Simulation summary

r2SCAN meta-GGA run on Sc3GaO4 in No. 2 finished: net magnetic moment = 0.0 μB per atom
r2SCAN meta-GGA run on LaAlSi in No. 109 finished: bulk modulus = 82 GPa
the RPA on two polymorphs run on post-aragonite BaCO3 finished: correction by the RPA to the energy above the start = 0.0 meV per atom, energy above the start by the RPA = 0.0 meV per atom
r2SCAN+rVV10 run on KScTe2 in No. 166 finished: energy to give off solid Te = 2.71 eV per Te atom, mass that the first step gives off as Te = 37.6 %
r2SCAN+rVV10 run on PtIrBr7 in P-1 finished: volume = 27 Å³ per atom
r2SCAN meta-GGA run on V6NiGe in Pm-3 finished: formation energy = -0.2 eV per atom
r2SCAN meta-GGA run on BeB9O13(OH)3 in No. 1, (100) surface plane finished: surface energy = 0.6 J/m²
r2SCAN+U run on CaMn3Tc4O12 in No. 204 finished: gain of the lowest order found, collinear or not, over the try's own = 8.7 meV per magnetic atom, gain of a non-collinear order with the crystal held = 10.0 meV per magnetic atom, angle between the nearest spins that lie on no one line = 114 °, gain of a non-collinear order over the lowest collinear one = 8.7 meV per magnetic atom, gain of a non-coplanar order over the lowest flat or collinear one = 0.0 meV per magnetic atom, lead of the lowest order, collinear or not, over parallel spins = 177 meV per magnetic atom
r2SCAN+U run on HgSc5Cr5F30 in No. 1 finished: formation energy = -3.6 eV per atom
r2SCAN meta-GGA run on ScNi2Ge2 in No. 139 finished: excess of the states just below the Fermi level over those just above = 25 %, density of states on the side that has fewer = 0.54 per eV per atom
r2SCAN meta-GGA run on Y3HfPt4PbBi3 in No. 215 finished: density = 11.67 g/cm³, energy above competing phases = 24 meV/atom, cohesive energy = 5.31 eV/atom, states at Fermi level = 0.01 per eV per atom
r2SCAN+U run on Sr2CuO3 in No. 71 finished: formation energy = -2.4 eV per atom
r2SCAN meta-GGA run on Sr3Nb2As4 in No. 15 finished: formation energy = -0.9 eV per atom
the RPA on formation and cohesion (on r2SCAN's orbitals) run on YZrNi2Si2 in No. 194 (remark: from hcp Zr) finished: formation energy by the RPA = -0.80 eV per atom
r2SCAN meta-GGA run on YMn4C4 in No. 87, (130) surface plane finished: surface energy = 1.6 J/m²
r2SCAN+rVV10 run on Au2WSiTe5 in No. 2 finished: formation energy = 0.0 eV per atom
r2SCAN meta-GGA run on Ge2B2O7 in No. 12 finished: density = 4.97 g/cm³, energy above competing phases = 147 meV/atom, cohesive energy = 5.64 eV/atom
r2SCAN meta-GGA run on LiHf4As3 in No. 162 finished: formation energy = -0.8 eV per atom
r2SCAN meta-GGA run on NdMn2Si2 in No. 139, (103) surface plane finished: work function = 3.7 eV
r2SCAN meta-GGA run on Ta4Si in No. 69 finished: formation energy = -0.3 eV per atom
r2SCAN meta-GGA run on Ti8C5 in R-3m finished: shear modulus = 122 GPa, Young's modulus = 298 GPa
r2SCAN meta-GGA run on La3Ga2P in No. 65 finished: formation energy = -1.0 eV per atom
r2SCAN meta-GGA run on InSi in P-1 finished: volume = 23 Å³ per atom
PET-MAD, harmonic, on a structure that the potential relaxed and DFT didn't run on TaCoSi2 in No. 64 finished: lowest optical phonon at Γ (negative if imaginary) by a learned potential = 71 cm⁻¹, highest phonon at Γ without the LO shift by a learned potential = 480 cm⁻¹, lowest phonon among the waves that double the cell (negative if imaginary) by a learned potential = 39 cm⁻¹, most imaginary phonon (negative, or 0 if there is none) by a learned potential = 0 cm⁻¹, top of the phonon spectrum by a learned potential = 480 cm⁻¹, mean phonon frequency by a learned potential = 247 cm⁻¹